Task: estimate the derived from r2SCAN and from the RPA on formation and cohesion (on PBE's orbitals) result for tetragonal N2 Sc1 Zr1 (P4/mmm, #123).
Answer: correction by the RPA to the formation energy 0.13 eV per atom